First-principles data

r2SCAN run on (223)[1-10] symmetric tilt CSL boundary (Σ = 17) in B1-phase TiC (remark: not checked against measurements) finished: Griffith work of fracture of the perfect crystal on the boundary planes = 9.94 J/m²
r2SCAN run on the (32-52) twin boundary in hcp Hf (remark: not checked against measurements) finished: Griffith work of fracture of the perfect crystal on the boundary planes = 4.18 J/m²
r2SCAN run on β-Sn (321) twin boundary (remark: not checked against measurements) finished: Griffith work of fracture of the perfect crystal on the boundary planes = 0.98 J/m²
r2SCAN run on Σ85 (760)[001] symmetric tilt grain boundary in fcc Rh (remark: not checked against measurements) finished: Griffith work of fracture of the perfect crystal on the boundary planes = 5.36 J/m²